crystal; symmetry; system; functional; remark; result
HfS12Sn4Zr; -; 2D sheet, +4% uniaxial strain along the shortest lattice vector, other dimensions fixed; PBE; -; ionisation energy 6.86 eV
CoNiSn2; Pmm2; +2.4% strain applied along the [100] axis; PBE; -; "density of electronic states g(E) within roughly 0.2 eV on either side of the Fermi level 0.649 states/eV per atom; average vF 2.710 10⁵ m/s; DOS spin polarization near EF -55.59 %; largest local magnetic moment (spin contribution) 0.445 Bohr magnetons; E(ε) − E(0) 0.905 meV/atom; tension-positive uniaxial stress 0.299 GPa"
LaNaO6Zr2; Cm; -; r2SCAN; -; calculated Eg^dir 4.262 eV
brizziite (sodium antimonate); -; -; GLLB-SC; doubtful; orientationally averaged effective hole mass (harmonic average) 5.581 m₀
GeI2LaY; R3m; -; PET-OMAD-S+D3(BJ) (machine-learned potential); -; mean atomic volume 31.4 Å^3/atom
CaMnO2; C2/m; under biaxial strain of -2.4% in the (001) plane, other dimensions fixed; PBE; -; magnetic moment per atom 0.00 Bohr magnetons per atom
MgAg2SiSe4; I-4; -; MACE-MPA-0 (machine-learned potential); -; "elastic constant C44 15.44 GPa; Poisson's ratio νH in the Hill approximation 0.374; longitudinal wave speed cL in a polycrystal 3.702 km s⁻¹; transverse elastic wave velocity in the polycrystal 1.660 km s⁻¹; elastic Debye temperature θD 188.5 K"
LiVS2 (lithium vanadium disulfide); C2/m; -; PBE; -; magnetic moment per atom 0.00 Bohr magnetons per atom